Computed values

compound, symmetry, case, theory, work function φ [eV]
CaPd₅, "P6/mmm, No. 191", (112̄1)-oriented surface, r2SCAN, 4.47
CrTi₃Se₈, "R3̄m, No. 166", (0001)-oriented surface, r2SCAN+rVV10, 5.95
Ce₃Al₄Si₆, "P3̄m1, No. 164", (101̄2)-oriented surface, r2SCAN, 3.62
ScNb2O6, P21/c, (11-1) surface, r2SCAN, 4.41
Hf₃Ru₄In, "R3̄m, No. 166", (011̄8)-oriented surface, r2SCAN, 4.39
CaMgAg, "Pnma, No. 62", (201)-oriented surface, r2SCAN+rVV10, 3.32
Ta₂V₃Mn, "R3̄m, No. 166", "(202̄5)-oriented surface, no spin", r2SCAN, 3.88
La₂SnTe, "C2/c, No. 15", (001)-oriented surface, r2SCAN, 3.57